Relaxed structures from a DFT study of the gas-phase abstraction Ta(CH3)3Cl2 + GeH3 → Ta(CH3)3Cl + GeH3Cl

They can include metastable forms and fragments. Learned potentials proposed many of the starting structures.

The reactants' complex (3 C, 2 Cl, 1 Ge, 12 H and 1 Ta atoms, doublet), relaxed in ωB97X-D3(BJ):
19
pbc="F F F"
Ta -0.343 -0.179 -0.365
C -1.438 1.121 0.977
H -2.467 0.918 0.613
H -1.27 2.204 0.878
H -1.398 0.838 2.038
C -1.504 -1.905 -0.94
H -0.84 -2.767 -1.115
H -2.2 -2.18 -0.129
H -2.078 -1.695 -1.856
C 1.625 -0.19 -1.267
H 2.052 0.781 -1.558
H 1.381 -0.731 -2.205
H 2.382 -0.778 -0.729
Cl 0.344 -1.625 1.42
Cl -1.073 1.137 -2.128
Ge 1.488 1.049 1.419
H 0.941 1.207 2.84
H 2.868 0.387 1.421
H 1.528 2.41 0.685
